Computed values

Task: estimate the r²SCAN+rVV10 result for LiBaUSe3 (P2_1/m, No. 11).
Answer: barycentre of the filled part of the Se 4p band referenced to the Fermi energy -3.58 eV

Task: estimate the r²SCAN+rVV10 result for Y4SbAs2Se (P2/m, No. 10).
Answer: barycentre of the filled part of the As 4s band referenced to the Fermi energy -11.27 eV, 4p orbital population per As atom (occupied states) 4.0, barycentre of the filled part of the As 4p band referenced to the Fermi energy -3.17 eV, 4p orbital population per Se atom (occupied states) 4.7 and barycentre of the filled part of the Se 4p band referenced to the Fermi energy -4.58 eV

Task: estimate the r2SCAN result for antiperovskite La3InC.
Answer: barycentre of the filled part of the In 5p band referenced to the Fermi energy -0.80 eV, 2p orbital population per C atom (occupied states) 3.1 and barycentre of the filled part of the C 2p band referenced to the Fermi energy -1.62 eV

Q: What does r²SCAN+rVV10 give for Mg4In3Bi4 (Immm, No. 71)?
A: The barycentre of the filled part of the Bi 6p band referenced to the Fermi energy is -2.98 eV.

Q: What does r²SCAN+rVV10 give for Ba2SbS3 (Immm, No. 71)?
A: The barycentre of the filled part of the S 3p band referenced to the Fermi energy is -2.61 eV.

Q: What does r²SCAN+rVV10 give for Y4Bi2PTe (P2/m, No. 10)?
A: The barycentre of the filled part of the P 3p band referenced to the Fermi energy is -3.22 eV, the 5s orbital population per Te atom (occupied states) is 1.6, the barycentre of the filled part of the Te 5s band referenced to the Fermi energy is -12.78 eV, the 5p orbital population per Te atom (occupied states) is 4.5 and the barycentre of the filled part of the Te 5p band referenced to the Fermi energy is -4.46 eV.

Task: estimate the r²SCAN+rVV10 result for MnZrTe4 (P2/m, No. 10).
Answer: barycentre of the filled part of the Te 5p band referenced to the Fermi energy -2.63 eV

Task: estimate the r²SCAN+rVV10 result for La4BiTeSe2 (P2/m).
Answer: barycentre of the filled part of the Se 4p band referenced to the Fermi energy -4.47 eV

Q: What does r²SCAN+rVV10 give for La2PI2 (P-3m1, No. 164)?
A: The barycentre of the filled part of the I 5p band referenced to the Fermi energy is -3.82 eV.

Task: estimate the r²SCAN+rVV10 result for InTa2Te4 (Imm2, No. 44).
Answer: barycentre of the filled part of the Te 5s band referenced to the Fermi energy -11.54 eV, 5p orbital population per Te atom (occupied states) 4.2 and barycentre of the filled part of the Te 5p band referenced to the Fermi energy -3.18 eV

Q: What does r²SCAN+rVV10 give for BaIn2Sb2 (R-3m, No. 166)?
A: The barycentre of the filled part of the Sb 5s band referenced to the Fermi energy is -9.80 eV, the 5p orbital population per Sb atom (occupied states) is 4.0 and the barycentre of the filled part of the Sb 5p band referenced to the Fermi energy is -2.88 eV.

Q: What does r2SCAN give for In3AsS2 (Immm, No. 71)?
A: The barycentre of the filled part of the As 4p band referenced to the Fermi energy is -3.51 eV, the 3p orbital population per S atom (occupied states) is 4.6 and the barycentre of the filled part of the S 3p band referenced to the Fermi energy is -4.10 eV.